Crystal; Symmetry; Method; Result
YLa2B10O19; #5; r2SCAN meta-GGA; "La 5d orbital occupancy per atom 0.9; EF-referenced center of mass of the occupied La 5d partial DOS -8.36 eV; La 4f orbital occupancy per atom 0.3; EF-referenced center of mass of the occupied La 4f partial DOS -3.31 eV; Y 4d orbital occupancy per atom 1.2; EF-referenced center of mass of the occupied Y 4d partial DOS -5.87 eV"
Ga2Ni4Y3; #12; r2SCAN meta-GGA; calculated band gap 0.00 eV
YbRh2Ge2; I4/mmm; r2SCAN meta-GGA; "average volume of ytterbium atoms by Bader partitioning 16.0 Å³; average volume of rhodium atoms by Bader partitioning 18.7 Å³; average volume of germanium atoms by Bader partitioning 17.0 Å³"
GaCoFeGe; #216; r2SCAN meta-GGA; "Ga 4p orbital occupancy per atom 2.3; EF-referenced center of mass of the occupied Ga 4p partial DOS -5.02 eV; Ge 4s orbital occupancy per atom 1.3; EF-referenced center of mass of the occupied Ge 4s partial DOS -10.03 eV; Ge 4p orbital occupancy per atom 2.9; EF-referenced center of mass of the occupied Ge 4p partial DOS -5.06 eV"